{"formula": "InGeS3", "sg": "P-31m", "case": "(0001) facet", "xc": "r²SCAN", "ionization energy [eV]": 6.5}
{"formula": "Pb5Sb8S17", "sg": "C2/c", "xc": "r²SCAN", "electronic permittivity": 10.07}
{"formula": "Ba2W3O10", "sg": "C2/m", "xc": "r2SCANh", "formation energy [eV per atom]": -2.6}
{"formula": "CuPt-ordered GaAlAs2", "sg": "R3m", "xc": "HSE06 with spin-orbit coupling", "share of the conduction edge's spins on one axis in HSE06 [%]": 50, "spin splitting at the conduction edge in HSE06 [meV]": 0.000, "band gap with spin-orbit coupling in HSE06 [eV]": 1.67, "spin splitting at the valence edge in HSE06 [meV]": 0.000, "split-off energy of the valence edge in HSE06 [eV]": 0.344, "linear coefficient of the valence edge's spin splitting in HSE06 [eV Å]": 0.0049}